First-principles data

Sr₂BeSiH₂ (P6₃/mmc)
functional: r2SCAN+rVV10
net magnetization: 0.0 Bohr magnetons per atom

SrAg₂SiS₄(001) surface (I222)
functional: r2SCAN+rVV10
E_surf: 0.6 J m⁻²

Ga2TeSe (P-6m2)
functional: r2SCAN+rVV10
volume per atom: 27 Å³/atom

Y2NiSi3 (P6/mmm)
functional: r²SCAN
formation enthalpy: -0.9 eV per atom

AgBiS₂ (Pnma)
functional: r2SCAN+rVV10
compression modulus: 44 GPa

Y₆N₅F (C2/m)
functional: r²SCAN
formation enthalpy: -2.1 eV per atom

SrCaGe(100) surface (Pnma)
functional: r2SCAN+rVV10
VBM depth below vacuum: 2.3 eV

CsK₂Pd₄Sn₂ (Fmm2)
functional: GGA-PBEsol
theoretical density: 4.58 g/cc
ΔE vs. competing phases: 49 meV per atom
D(EF): 0.63 per eV per atom

SrLa₉Al₂N₈ (P4mm)
functional: r²SCAN
compression modulus: 86 GPa

La₆AgSb₅ (C2/m), compare: mixture
functional: DFT-LDA
V0 (LDA): 32.28 Å³/atom
LDA-calculated formation enthalpy ΔHf at 0 K: -1.034 eV per atom

Zr4NbSi4 (Pnma)
functional: r²SCAN
mean energy for a set of vacant lattice sites: 2.24 eV

Ti₂V₄N₅ (Cmmm)
functional: r²SCAN
maximum on-site magnetic moment: 1.19 μB
saturation magnetic polarisation Js: 0.00 T
magnitude of the spin polarization at the Fermi level: 0.00 %